Calculated properties

compound  system  functional  remark  result
subsurface interstitial N under the stepped Mo(321) surface  the most weakly bound atom of an adsorbed layer of 5.4 N atoms/nm² (3 per cell), with the others left on the surface, most stable site up to 2.15 Å deep  rev-vdW-DF2  -  maximum host-atom displacement induced by all N atoms in the cell 0.75 Å; host deformation energy E$_{def}$ (per cell, all N atoms combined) 2.31 eV
interstitial P beneath the TiN(100) surface  most stable subsurface site at depths of 2.15 to 4.3 Å, 1.4 P per nm²  rev-vdW-DF2  metastable, as a structure with a displaced host atom lies over 1 eV lower  largest atomic displacement in the host lattice 0.92 Å; elastic strain energy stored in the host lattice 5.96 eV
atomic S on the Si-terminated C49-TiSi2(021) surface  axes a < c < b, 1.2 S atoms/nm², most stable site  rev-vdW-DF2  the real surface would probably be partly covered by its own adatoms  largest atomic displacement in the host lattice 0.41 Å; elastic strain energy stored in the host lattice 0.36 eV
interstitial hydrogen just below the Si/Ti-terminated (210) surface of TiSi  axes b < c < a, the most weakly bound atom of an adsorbed layer of 10.3 H atoms/nm² (10 per cell), with the others left on the surface, most stable site up to 2.15 Å deep  rev-vdW-DF2  -  maximum host-atom displacement induced by all H atoms in the cell 0.27 Å; host deformation energy E$_{def}$ (per cell, all H atoms combined) 0.63 eV
interstitial fluorine impurity just beneath the (10-10) face of ruthenium  most stable subsurface site at depths of 2.15 to 4.3 Å, 1.4 F per nm²  rev-vdW-DF2  -  largest atomic displacement in the host lattice 0.60 Å; elastic strain energy stored in the host lattice 2.77 eV
interstitial boron impurity just beneath the (110) face of rhodium  1.6 × 10¹⁴ B atoms/cm², most stable position down to a depth of 2.15 Å  rev-vdW-DF2  a host atom moved far off its site  largest atomic displacement in the host lattice 1.34 Å; elastic strain energy stored in the host lattice 1.55 eV
the transition state for diffusion of O into the Si-terminated ZrSi2(021) surface  axes c < a < b, the most weakly bound atom of an adsorbed layer of 4.9 O atoms/nm² (3 per cell), with the others left on the surface, between its most stable site up to 2.58 Å deep and that 2.58 to 5.16 Å deep  rev-vdW-DF2  -  maximum host-atom displacement induced by all O atoms in the cell 0.75 Å; host deformation energy E$_{def}$ (per cell, all O atoms combined) 2.01 eV
atomic O on the Si-terminated hexagonal MoSi2(10-11) surface  5.6 O/nm² adlayer (4 per cell), weakest-bound atom in its most stable position, in the presence of the other adatoms  rev-vdW-DF2  -  maximum host-atom displacement induced by all O atoms in the cell 0.64 Å; host deformation energy E$_{def}$ (per cell, all O atoms combined) 1.40 eV